Calculated properties

β-trisilicon tetranitride, Ge_Si, charge -2, Ge relaxed off the site, like an interstitial beside a vacancy, no free-carrier scattering, 1e20 defects/cm³, averaged over directions by PBEsol (partly with r2SCAN force constants) + T-matrix and Boltzmann transport (remark: the same calculation in r2SCAN missed its lab check on dopants that give free carriers; the defect's scattering is probably a little low; may not be converged in the phonon mesh; this method makes the pure crystal's conductivity far too high) -> extra thermal resistivity at T = 300 K 9.2 m K/kW